Calculations on Ge1 O8 Te2 (Cc) with HSE06 yield a theoretical bandgap of 3.46 eV. Calculations on As1 Ga1 Ge4 (P3m1) with r2SCAN yield a net spin moment of 0.00 μB per atom. Calculations on Cu1 Sb1 Se1 Te1 (Pnma) (temperature: 600, bands: hse06, carriers: holes, doping: 19) with strained cells' levels (r2SCAN, without spin-orbit coupling) yield a valence-band deformation potential of 1.1 eV. Calculations on La1 Pt3 Sb3 Y2 (P3m1) with r2SCAN yield a net spin moment of 0.00 μB per atom. Calculations on Ag2InGaTe4 (I-4) with r2SCAN+rVV10 yield a net spin moment of 0.00 μB per atom. With r2SCAN+rVV10, we obtain for Ba2 Bi4 Cs1 O12 (P4/mmm) a D$_{calc}$ of 7.79 g/cm3, a cohesive energy of 4.20 eV/atom and a total DOS at the Fermi energy of 0.052 per eV per atom. Calculations on Mg1 Mo1 O4 (P-1) with r2SCAN yield an ion-clamped dielectric constant of 2.55, a frequency of the softest optical mode at the Brillouin-zone center of 69 1/cm and a highest zone-centre phonon wavenumber with the longitudinal-optical (LO) correction of 1002 1/cm. Calculations on Hg2 In3 (R-3m) with r2SCAN yield a shear modulus of 9 GPa and an E-modulus of 24 GPa.